DFT results

a collision-limit estimate on CCSD(T)//PBE0-D3(BJ) gives the gas-phase reaction InF3(PH3) → InF3 + PH3 (remark: not checked against measurements) a log10 of an upper bound on the high-pressure rate constant in s⁻¹ (200 °C) of 7.6, a log10 of an upper bound on the high-pressure rate constant in s⁻¹ (300 °C) of 9.2 and a log10 of an upper bound on the high-pressure rate constant in s⁻¹ (400 °C) of 10.3.